Computed values

Hf$_{2}$N$_{2}$Po [P$\bar{3}$m1]
functional: r2SCAN+rVV10
D$_{calc}$: 11.72 g/cm^3
ΔE vs. competing phases: 69 meV atom⁻¹
atomization energy per atom: 6.62 eV atom⁻¹
density of states at the Fermi level: 0.16 per eV per atom

potassium iridium boride (KIr$_{3}$B$_{2}$) [P6/mmm], (10$\bar{1}$0) surface
functional: r2SCAN
surface formation energy: 1.73 J m⁻²

TiC/2.1 nm HfO$_{2}$/0.5 nm SiO$_{2}$ (O-plane vacancies: 3, contact-plane vacancies: 4, 2nd plane: 3 N)
functional: drift-diffusion with the PBEsol/HSE06 barrier
gate-source threshold voltage: 0.484 V

Tl impurity in Cu at 240 °C and +0.4 GPa
functional: PBEsol
remark: positive pressure is hydrostatic tension
E$_{bind}$(sol–vac): 0.404 eV
Ω$_{rel}$ of the solute: 11.5 Å³

AlP (thickness 0.7 um, dopant conc. 1E+15 cm-3)
functional: band-to-band tunnelling in the simulated diode, from HSE06-matched PBE bands
remark: an upper limit
log₁₀ J$_{tun}$ at breakdown: -20 A/cm²

Sr4PNI2 [P2/m]
functional: r2SCAN+rVV10
total magnetic moment per atom: 0.00 Bohr magnetons per atom

three-coordinated O vacancy next to Sn and Sc dopants in the polar phase of HfO$_{2}$ (Δμ(O) = −2 eV)
functional: VASP (PBEsol, Makov-Payne)
adiabatic detrapping energy of the first captured electron: 2.50 eV
first-electron lattice relaxation energy E$_{rel}$: 1.19 eV
U value of the defect: -0.285 eV
binding energy E$_{bind}$: 0.829 eV

potassium yttrium fluoride (KYF$_{4}$) [P4/mmm]
functional: HSE06
calculated bandgap: 8.71 eV

yttrium iron boride (YFe$_{2}$B$_{2}$) [I4/mmm], (001) surface
functional: RPBE
remark: on (001), nearest to B
DFT-RPBE CO dissociation barrier relative to the adsorbed molecule: 1.39 eV
RPBE transition-state energy for CO dissociation: -0.11 eV
RPBE dissociative adsorption energy of CO (adjacent fragments): -2.49 eV

LiLu$_{2}$Ru intermetallic [Fm$\bar{3}$m], (111) surface
functional: r2SCAN+rVV10
surface formation energy: 1.36 J m⁻²

Ca3N2 [P-3m1]
functional: r2SCAN
total magnetic moment per atom: 0.00 Bohr magnetons per atom

Ra$_{5}$Cl$_{2}$F$_{8}$ [R3m]
functional: r2SCAN
D$_{calc}$: 6.71 g/cm^3
atomization energy per atom: 4.90 eV atom⁻¹